formula	symmetry	case	method	remark	formation energy [eV]
ordered In<sub>0.2</sub>Ga<sub>0.2</sub>Al<sub>0.6</sub>Sb	Imm2, no. 44	neutral native antimony interstitial, 50-atom cell, from the pure elements	HSE	doubtful: it includes the strain energy of another functional's geometry	3.68
CsTiO6I	P312	neutral O vacancy, 27-atom cell, from the pure elements	r²SCAN+D3(BJ)-ATM	-	1.65
MgZrCu<sub>4</sub>	F-43m, no. 216	neutral magnesium vacancy, 24-atom cell, from the pure elements	PET-OMAD-S (machine-learned potential)	-	1.81
SrPt<sub>4</sub>Ge<sub>2</sub>	P4<sub>2</sub>/mnm, no. 136	neutral strontium vacancy, 28-atom cell, from the pure elements	PET-OMat-S (machine-learned potential)	-	2.80
PdAuIn<sub>4</sub>	P4/mmm, no. 123	neutral boron interstitial, 24-atom cell, from the pure elements	r²SCAN-L	doubtful: it includes the strain energy of another functional's geometry	2.87
LiCaN	P4<sub>2</sub>/mmc, no. 131	neutral nitrogen vacancy, 24-atom cell, from the pure elements	MACE-MPA-0+D3(BJ) (machine-learned potential)	-	2.96
In<sub>2</sub>Ga<sub>4</sub>As<sub>5</sub>Sb	Pm, no. 6	neutral antisite gallium on the arsenic sublattice (site 3 of 5), 48-atom cell, from the pure elements	r²SCAN	doubtful	1.75
CdHg<sub>5</sub>Te<sub>6</sub>	P1, no. 1	neutral antisite mercury on the tellurium sublattice (site 6 of 6), 24-atom cell, from the pure elements	rev-vdW-DF2	doubtful: it includes the strain energy of another functional's geometry	1.41
ordered WS<sub>0.25</sub>Te<sub>1.75</sub>	Cm, no. 8	neutral antisite tellurium on the tungsten sublattice (site 3 of 4), 24-atom cell, from the pure elements	HSE	doubtful: it includes the strain energy of another functional's geometry	3.55
Rh<sub>4</sub>PtAl<sub>5</sub>	P4/mmm, no. 123	neutral aluminum vacancy (site 3 of 3), 40-atom cell, from the pure elements	HSE	doubtful: it includes the strain energy of another functional's geometry	2.94
HfSnSSe<sub>3</sub>	P3m1, no. 156	neutral antisite sulfur on the selenium sublattice (site 1 of 6), 36-atom cell, from the pure elements	PET-OMat-S+D3(BJ) (machine-learned potential)	-	-0.28
LiAcSbH	P3m1	neutral O interstitial, 32-atom cell, from the pure elements	MACE-MPA-0 (machine-learned potential)	doubtful	-3.33